Simulation summary

With MACE-MPA-0 (machine-learned potential), we obtain for Sc2VC2 in C2/c a volume per atom of 13.5 Å³ per atom.

With DFT-PBEsol, we obtain for CuPdP in P4/nmm an enthalpy of formation of -0.21 eV atom⁻¹.

Calculations on Sn2GePb5 in Cmm2 (+2% biaxial strain in the (001) plane) with PET-OMAD-S (machine-learned potential) (remark: without LO-TO splitting) yield an ω_max(Γ) of 181 cm⁻¹.

With WC, we obtain for Ba3MgCd2O6 in C2 a volume per atom of 18.5 Å³ per atom.

Calculations on K2TiRuO6 in Amm2 with MACE-MPA-0 (machine-learned potential) yield a compression modulus of 52 GPa.

Calculations on SrScAs in P4/nmm with DFT-r2SCAN yield a volume per atom of 29.7 Å³ per atom.

Calculations on Ni2Cd3 in P-3m1 with PET-OMat-S (machine-learned potential) (remark: without LO-TO splitting) yield an ω_max(Γ) of 203 cm⁻¹.

Calculations on LaPdGaSn in R3m with optB88-vdW yield a volume per atom of 23.6 Å³ per atom.

Calculations on Ag2HgSnSSe3 in Cm with PET-OMAD-S (machine-learned potential) yield a volume per atom of 26.4 Å³ per atom.

With DFT-r2SCAN, we obtain for ordered Cd0.75Zn0.25S in P-4m2 an enthalpy of formation of -0.85 eV atom⁻¹.

With DFT-r2SCAN, we obtain for Ga4Pb in I4/m (remark: doubtful) a mean density of states in a window of roughly ±0.2 eV centred on EF of 0.387 states/eV per atom.

Calculations on TiRhPdCu in Pmmm with DFT-PBEsol yield a volume per atom of 13.5 Å³ per atom.